formula & case & method & remark & C_Q (e²qQ/h) of ¹¹⁵In [MHz] \\
\hline
amorphous oxide of In and Zn in the atomic ratio 2:1 & In atom (bonded to 5 O; to 6 O without the defect; 2.37 Å from the defect) at an O vacancy holding one H (charge -1; as H on metal; the missing O was bonded to 4 In; nearest metals In at 1.7 Å, In at 2.4 Å, In at 2.5 Å, In at 2.5 Å and Zn at 2.8 Å) & LAK on r²SCAN geometries & such values missed their lab check, which had only other elements; a learned potential made the glass; it may ionize in a larger cell; metals trap two of the electrons, and in HSE06 such forms are almost never as stable as charge +1; includes a lasting rearrangement of the glass & -66 \\